Simulation summary

Calculations on Sr2AsBr (R-3m) (in the Sr2AsCl lattice) with SevenNet-l3i5 (machine-learned potential) yield a G_VRH of 16.41 GPa, an aggregate Young's modulus Y (VRH) of 43.04 GPa, a second-order elastic constant C11 of 58.02 GPa, a second-order elastic constant C12 of 26.23 GPa, a second-order elastic constant C13 of 29.61 GPa and a second-order elastic constant C33 of 55.56 GPa.

With HSE03, we obtain for Ti2Sb (P63/mmc) a density of electronic states g(E) within roughly 0.2 eV on either side of the Fermi level of 0.979 states/eV per atom, a G_VRH of 28.79 GPa, an aggregate Young's modulus Y (VRH) of 80.26 GPa, a second-order elastic constant C11 of 168.5 GPa, a second-order elastic constant C12 of 142.7 GPa and a second-order elastic constant C13 of 56.49 GPa.

Calculations on Sr3In2O6 (I4/mmm) (+0.75% (001) biaxial strain) with DFT (r2SCAN) yield a hole conductivity effective mass (directional harmonic mean) of 0.878 m0, a strain energy Es of 1.194 meV atom⁻¹ and a mean in-plane normal stress in the tension-positive convention of 1.812 GPa.

With v2-sregTM, we obtain for ScSe5 (Cmcm) a density of electronic states g(E) within roughly 0.4 eV on either side of the Fermi level of 0.365 states/eV per atom.

Calculations on Mg4Sc5Ni (P4/mmm) with MACE-MPA-0 (machine-learned potential) yield a lowest q = 0 optical phonon frequency ν_opt (minus sign if imaginary) of 53.51 1/cm.

With DFT (r2SCAN), we obtain for Pb2SnS2Te (P-3m1) a ΔEf of -0.5 eV atom⁻¹.

With hybrid DFT (HSE06), we obtain for Ag8In3Au (R3m) a V/N of 20 Å^3/atom.

Calculations on ordered Mg0.75Zn0.25S0.75Te0.25 (Pm) with DFT (r2SCAN) yield a median photon energy hν for optical transitions of 6.639 eV.